Formula & Case & Theory & Remark & Core-level C 1s binding-energy shift (relative to C bonded to 2 H, C and In in gaseous InEt3) [eV] \\
\hline
(101) face of alpha-cristobalite SiO$_{2}$ carrying 4.9 hydroxyls per square nanometre as single silanols & C atom (in C4H10InO3; bonded to 2 H, C and In) of the adsorbed product of the step O-InEt2* + O3 → O-InEt(OOOEt)* (earlier: InEt3 binds at O-H and loses Et as C2H6), coverage 0.61 × 10¹⁴ cm⁻² & HSE06 ΔSCF on r2SCAN+rVV10 geometries & not checked against measurements; the product may have lower forms & 0.72 \\